Computed values

crystal	symmetry	functional	atomic volume [A^3/atom]
V6CoNi	Pm-3	PET-OMat-S (machine-learned potential)	12.6